Computed values

PBEsol gives KIBr2 in R-3m an electron effective mass m* of 0.69 m_0.
LDA gives LiIrBiAsO6 in R3 an electron effective mass m* of 1.13 m_0.
PBEsol+D3(BJ)+SOC gives CsGaPH in P3m1 an electron effective mass m* of 0.15 m_0.
r2SCAN+rVV10 predicts that HfTiS4 in C2/c (remark: doubtful) has an electron effective mass m* of 0.67 m_0.
SCAN gives Ba2AuAlO4 in P4/mmm (remark: doubtful) an electron effective mass m* of 0.95 m_0.
r2SCAN predicts that Rb2ZrCl4Br2 in I4/mmm (remark: doubtful) has an electron effective mass m* of 1.78 m_0.
r2SCAN predicts that CdSbP in C2 has an electron effective mass m* of 0.23 m_0.
GLLB-SC gives Mg2ZnC3N6 in C2/m an electron effective mass m* of 1.10 m_0.
r2SCAN+rVV10 gives ZrTiS2Se2 in P3m1 an electron effective mass m* of 1.04 m_0.
PBEsol gives CsCaSbBr6 in P312 an electron effective mass m* of 1.10 m_0.
rVV10 predicts that Pb3Zn2S5 in R3m has an electron effective mass m* of 0.23 m_0.
HSE06 predicts that BaZrAs2O8 in P-3 has an electron effective mass m* of 0.76 m_0.